With DFT (PBE), we obtain for Mg2Fe21Ge6 (space group Fm-3m, #225) a lattice constant a of 11.66 Å.
With DFT (PBE), we obtain for MgZr (space group P-6m2) (remark: doubtful) a mean Fermi velocity of 3.598 10⁵ m/s.
With PBE+D3(BJ), we obtain for HfZrCl8 (space group P2, #3) (under biaxial strain of +1.5% in the (001) plane) (remark: doubtful) a hole mass (harmonic mean over directions) of 2.165 m_e.
Calculations on NaLiFe4O6 (space group P-3m1, #164) with r2SCAN meta-GGA yield a density of states within about 0.4 eV of the Fermi level of 0.388 states/eV per atom, a spin polarisation near the Fermi level of -100 % and a largest spin moment on one atom of 3.867 μB.
With revPBE, we obtain for KTlAl2F8 (space group Cmmm, #65) (under biaxial strain of +1% in the (001) plane) (remark: doubtful) a hole mass (harmonic mean over directions) of 1.488 m_e.
With DFT (PBEsol), we obtain for Bi2PbSnO6 (space group Pmm2, #25) a formation energy of -1.21 eV/atom.
Calculations on Ca2TiNbO6 (space group P4/mmm, #123) with MACE-MPA-0 (machine-learned potential) yield a lowest optical phonon at the zone centre (negative if imaginary) of -114.8 cm⁻¹.
Calculations on Sn2S2SeTe (space group P3m1) with DFT-LDA yield an elastic constant C33 of 38.52 GPa, an elastic constant C44 of 8.87 GPa and a Poisson's ratio (Hill average) of 0.319.
Calculations on In10GaSn (space group C2) with DFT (PBE) yield a calculated band gap of 0.00 eV.
Calculations on CeRhZn2In3 (space group P-4m2, #115) with MACE-MPA-0 (machine-learned potential) yield a volume of 22.3 Å³/atom.
With PBE+U, we obtain for Zn2CrP2O9 (space group C2, #5) a magnetic moment of 0.14 μB/atom.
With r2SCAN meta-GGA, we obtain for WSiAs (space group P4/nmm) a density of states within about 0.2 eV of the Fermi level of 0.474 states/eV per atom, a shear modulus (Hill average) of 86.20 GPa, a Young's modulus (Hill average) of 222.6 GPa, an elastic constant C11 of 247.0 GPa, an elastic constant C12 of 154.2 GPa and an elastic constant C13 of 127.1 GPa.
With DFT (PBEsol), we obtain for ScNbGa2 (space group Pmmm) a lattice constant a of 2.936 Å, a lattice constant b of 3.932 Å, a lattice constant c of 5.833 Å, a density of 6.839 g/cm³ and a mean distance to the nearest neighbour of 2.808 Å.
Calculations on Fe4CoPtNi4 (space group Pm, #6) (under biaxial strain of +1.5% in the (001) plane) with DFT (PBEsol) yield a density of states within about 0.2 eV of the Fermi level of 0.839 states/eV per atom, a spin polarisation near the Fermi level of -57.68 % and a largest spin moment on one atom of 2.824 μB.
Calculations on Cd3SeTe2 (space group Imm2, #44) (at 2 GPa) with PBEsol0 yield a calculated band gap of 2.12 eV.
With CHGNet 0.3.0 (machine-learned potential), we obtain for YO (space group F-43m) a volume of 18.1 Å³/atom.